First-principles data

Crystal  Symmetry  System  Functional  Remark  Result
2H-WSe2  P63/mmc  complex of nitrogen replacing selenium and a selenium vacancy, 2H polytype, at the measured lattice, charge 0, C1 but nearly C3v symmetry, local vibrational mode: the 2nd highest of 3  RPBE  -  harmonic wavenumber 688 cm-1
α-cristobalite SiO2(101) surface with 4.9 single silanol groups per nm²  -  band of the antisymmetric Hf-N stretch of N bonded to two C and Hf (mixed with the rock of CH3 bonded to N; symmetric N-C stretch of CH3 bonded to N; one mode per cell) at the reacting site after the step Mg-O-H* + Hf(NMe2)4 → Mg-O-Hf(NMe2)3* + HNMe2 (earlier: MgCp2 binds at O-H and loses Cp as CpH, then H2O replaces the grafted group's Cp with OH, releasing CpH), 1.6 nm² surface cell  rev-vdW-DF2  such values missed their lab check in r2SCAN+rVV10; the product may have lower forms  harmonic wavenumber 528 cm-1
amine-functionalized monoclinic HfO2(001) (3.8 bridging NH2 per nm², 3.8 bridging OH per nm²)  -  band of the symmetric N-H stretch of weakly hydrogen-bonded NH2 bonded to two Hf (2 modes per cell) at the reacting site after the step N-H* + HfCl4 → N-HfCl3* + HCl, 1.1 nm² surface cell  rev-vdW-DF2  such values missed their lab check in r2SCAN+rVV10; the product may have lower forms  intensity-weighted mean harmonic frequency 3346 cm-1
p(2×2) asymmetric-dimer phase of bare Ge(100)  -  gain peak (mostly the symmetric C-H stretch of CH3 bonded to N; the higher in wavenumber of 2 such) in the infrared difference spectrum (after less before, reacting groups only, field normal to the surface, 20 cm-1 line width) of the step Hf(NEtMe)4 → Hf(NEtMe)3* + NEtMe*, 1.3 nm² surface cell  r2SCAN+rVV10  the product may have lower forms  harmonic wavenumber 2980 cm-1
otherwise H-passivated (110) surface of Si  -  band of the antisymmetric deformation of CH3 bonded to Ge (2 modes per cell) at the reacting site before the step CH3* + H* → CH4(g) (at two bonded surface atoms (Ge-CH3 and Ge-H)), 1.3 nm² surface cell  rev-vdW-DF2  -  intensity-weighted mean harmonic frequency 1398 cm-1
cubic Y2O3  Ia-3  nitrogen replacing oxygen, charge +2, C1 symmetry, local vibrational mode: the only one, mainly a stretch of O-N  HSE06 at r2SCAN's lattice  its lab check passed, but had no case like this  harmonic wavenumber 1095 cm-1
hydroxylated α-Al2O3(0001) (15.3 bridging OH/nm²)  -  band of the C-C stretch of CH2 bonded to C and Si (mixed with the rock of CH3 bonded to C; the higher in wavenumber of 2 such; one mode per cell) at the reacting site after the step O-H* + Si(nPr)Cl3 → O-Si(nPr)Cl2* + HCl, 1.4 nm² surface cell  rev-vdW-DF2  such values missed their lab check in r2SCAN+rVV10; the product may have lower forms  harmonic wavenumber 1063 cm-1
a-InGaZnO4 terminated by OH at an areal density of 6.9 nm⁻²  -  band of the Ga-O stretch of OH bonded to Ga and W (mixed with the antisymmetric W-F stretch of F bonded to W; Ga-F stretch of F bonded to Ga and W; one mode per cell) at the reacting site before the step O-H* + O-WF5* → (O)2WF4* + HF (earlier: WF6 binds at O-H and loses F as HF), 1.2 nm² surface cell  PBEsol  such values missed their lab check in r2SCAN+rVV10; one small patch, and a learned potential made the glass  harmonic wavenumber 566 cm-1
β-Si3N4(0001) functionalized with NH2 at 6.0/nm² and NH at 6.0/nm²  -  band of the symmetric C-H stretch of CH2 bonded to C and N (mixed with the C-H stretch of CH3 bonded to N; one mode per cell) at the reacting site after the step N-Hf(NH2)(NEtMe)2* + NH3 → N-Hf(NH2)2(NEtMe)* + HNEtMe (earlier: Hf(NEtMe)4 binds at N-H and loses NEtMe as HNEtMe, then NH3 replaces the grafted group's NEtMe with NH2, releasing HNEtMe), 1.5 nm² surface cell  r2SCAN+rVV10  such values missed their lab check in r2SCAN+rVV10; the product may have lower forms  harmonic wavenumber 2895 cm-1; anharmonic wavenumber ν̃_anh (Morse approximation) 2756 cm-1
(2×2)-O/Ru(0001), 0.25 ML in hcp hollow sites  -  band of the Hf-N stretch of N bonded to two C and Hf (mixed with the torsion of CH3 bonded to N; the lower in wavenumber of 2 such; one mode per cell) at the reacting site after the step Hf(NMe2)4 → Hf(NMe2)3* + NMe2*, 1.0 nm² surface cell  PBEsol  such values missed their lab check in r2SCAN+rVV10; the product may have lower forms  harmonic wavenumber 312 cm-1
bare Mo(110)  -  band of the Si-H stretch of SiH bonded to three Mo (one mode per cell) at the reacting site after the step SiH4 → SiH3* + H*, 1.1 nm² cell  PBEsol  such values missed their lab check in r2SCAN+rVV10; the product may have lower forms  harmonic wavenumber 2129 cm-1
AlN(0001) with three OH and one H2O per four surface Al atoms (one adsorbate on each)  -  band of the O-H stretch of OH bonded to Al (one mode per cell), 1.0 nm² surface cell  PBEsol  the slab has an unscreened polarization field  harmonic wavenumber 3695 cm-1
hexagonal GaN  -  complex of sulfur replacing nitrogen and a gallium vacancy, charge +1, C3v symmetry, local vibrational mode: the only one, 2-fold degenerate, in a phonon gap  PBEsol at r2SCAN's lattice  its lab check passed, but had no case like this; the ground state's spin is unsure  harmonic wavenumber 332 cm-1
La2O3(0001) (hexagonal, hydroxylated, 10.0 OH/nm²)  -  band of the bend of OH bonded to two La (the highest in wavenumber of 3 such; one mode per cell) at the reacting site before the step O-H* + HfCl4 → O-HfCl3* + HCl, 1.2 nm² surface cell  PBEsol  such values missed their lab check in r2SCAN+rVV10; one of several forms of this termination  harmonic wavenumber 800 cm-1
2H-MoS2  P63/mmc  O on S's site next to Ti on Mo's site, 2H polytype, at the measured lattice, charge 0, Cs symmetry, local vibrational mode: the 3rd highest of 4  RPBE  may lie within the host's longitudinal optical band  harmonic wavenumber 469 cm-1
4H-SiC  P63mc  complex of boron replacing carbon and the fluorine interstitial, 4H polytype, charge +2, Cs symmetry, local vibrational mode: the 2nd highest of 2, an asymmetric Si-B-Si stretch  r²SCAN  -  harmonic wavenumber 1026 cm-1; harmonic local-mode frequency with boron-10 substituted for the defect's boron-11 atom 1063 cm-1